Calculated properties

* ZrVSn (space group I4/mmm): HSE03 calculated band-gap energy 0.0 eV
* CaAgSb (space group #186): SevenNet-0+D3(BJ) (machine-learned potential) compression modulus 54 GPa